Computed values

| Compound | System | Functional | Remark | Result |
|---|---|---|---|---|
| adsorbate-free Cu (111) facet | O atom (in CO; bonded to C) of reacted COS (split into CO (on Cu) and S (on Cu)), adsorbed at a surface density of 1.14 × 10¹⁴ per cm² | r2SCAN ΔSCF on r2SCAN+rVV10 geometries | not checked against measurements; other products may be lower | chemical shift of the oxygen 1s binding energy relative to oxygen bonded to carbon in COS vapour, corrected by adding the work function of the adsorbate-free surface -4.17 eV; O 1s XPS shift due to initial-state effects, relative to C-bound O in COS vapor, after adding the work function of the surface without adsorbate 0.02 eV; O 1s core-level shift minus its initial-state part, both relative to O bonded to C in gas-phase COS and with the adsorbate-free surface work function added -4.19 eV |
| *CH2CH + *O → *C2H2 + *OH on Ru(0001) | - | rev-vdW-DF2 | this method missed its lab check | E_act vs. separately adsorbed reactants 1.34 eV |
| β-Si3N4 | complex of the H interstitial and the H interstitial, charge -1, spin 1/2, about Cs symmetry, nucleus: Si with 4 N at 1.71 to 1.74 Å, 5.58 Å from the atom with the most spin | HSE06 | this charge is never the stable one; the isotropic part lacks core polarization | isotropic HFCC of ²⁹Si -11.2 MHz; axial component b of the ²⁹Si hyperfine tensor (A∥ = a + 2b) -0.60 MHz |
| amorphous InGaZnO4 of low density (4.75 g/cm³) | O atom (bonded to 1 Ga and 3 Zn at 1.91 to 2.12 Å), defect-free, quenched sample 1 | r2SCAN with semicore states | such values missed their lab check; a learned potential made the glass | ¹⁷O quadrupole coupling C_Q (eQV_zz/h) -2.37 MHz |
| rock-salt MgO | substitutional P impurity at the O site, charge +1, spin 1, about D3d symmetry, nucleus: O with 6 Mg at 2.09 to 2.12 Å, 3.04 Å from the atom with the most spin, mean of 6 alike | PBEsol on HSE06 geometries | - | ¹⁷O isotropic hyperfine coupling constant -1.02 MHz; A_dip(¹⁷O) (A∥ = A_iso + 2A_dip) -1.83 MHz; ¹⁷O quadrupole coupling constant -0.71 MHz; atomic spin population (Voronoi partitioning) 0.020 electrons |
| Al2O3 on Al0.25Ga0.75N(0001) | N atom (bonded to 1 Al at 1.91 Å and 3 Ga at 1.94 to 1.97 Å; 3.2 Å from the defect's centre; 6.1 Å into the Al0.25Ga0.75N from the interface at the N face (000-1) of Al0.25Ga0.75N) at an N vacancy (charge +1; 6.1 Å into the Al0.25Ga0.75N from the interface at the N face (000-1) of Al0.25Ga0.75N) in a stack | r2SCAN ΔSCF on HSE06 geometries | atoms' shifts narrowly missed their lab check; one small model of the interface; the glass has partly ordered | N 1s CLS vs. the same atom with the defect absent 0.41 eV |
| gas-phase reaction TaCl2(OiPr)3 → TaCl2(OiPr)2 + OiPr | - | PBE0-D3(BJ) | not checked against measurements | reaction enthalpy for bond cleavage at 298 K 414.2 kJ/mol; reaction entropy at a temperature of 298 K and a pressure of 1 bar 204 J/(mol K) |
| hafnon (HfSiO4) | Hf vacancy, charge -1, spin 1/2, about C1 symmetry, nucleus: Hf with 8 O at 1.97 to 2.36 Å, 2.36 Å from the atom with the most spin | PBEsol on HSE06 geometries | this charge is never the stable one; the isotropic part lacks core polarization | Hf-177 isotropic HFCC -10.3 MHz; dipolar ¹⁷⁷Hf hyperfine coupling constant T (A∥ = a_iso + 2T) -0.43 MHz |
| bare (110) face of tungsten | reaction MoCp2H2 → MoH(C5H5)2* + H* (MoCp2H2 = bis(cyclopentadienyl)dihydridomolybdenum) at a full inhibitor layer of butanethiol (bound by BuSH → C4H9* + S* + ½ H2; 2.7 per nm²), less one molecule per cell,, in-plane cell area 1.48 nm² | r2SCAN+rVV10 | the inhibitors move aside, over an unknown barrier | transition-state Mo–H distance (reacting atoms) 2.18 Å; transition-state H–W distance (reacting atoms) 1.83 Å |
| Yb(C5H5)3(s) | crystalline molecular solid of P212121 symmetry, 4 formula units per primitive unit cell | PBE0-D4//rev-vdW-DF2 | the same calculation in rev-vdW-DF2 missed its lab check on differences between like compounds | sublimation energy excluding zero-point and thermal contributions 104.6 kJ/mol; heat of sublimation at 298 K 98.9 kJ/mol; van der Waals (D4) contribution to the static-lattice sublimation energy 105.8 kJ/mol |
| OH-terminated m-HfO2(-111) (terminal OH: 2.3 nm⁻², bridging OH: 2.3 nm⁻²) | N atom (bonded to H, C and Si, and to Hf of the surface; one of 2 alike) of intact adsorbed SiH2(NHtBu)2, adsorbed at a surface density of 0.76 × 10¹⁴ per cm² | r2SCAN on r2SCAN+rVV10 geometries | - | atoms-in-molecules (AIM) charge on N in the ground state -1.45 e; Bader charge of N with the core hole (hole charge included) -1.33 e; ΔN_Bader of the adsorbate (core-hole state minus ground state, overestimates charge transfer) 0.23 |
| amorphous Ta2O5 with 4.7 OH per nm² | tetrakis(tert-butoxo)hafnium adsorbed, 1.27 nm² cell, gas at 10 Pa | transition-state theory on optB88-vdW//r2SCAN+rVV10 | not checked against measurements; crowded by its periodic images; one patch of a glass that a learned potential made; the slab has a lower form | log10 of the fractional coverage of physisorbed or chemisorbed intact molecules in equilibrium with the gas at 250 °C, not counting reactions 0.0 |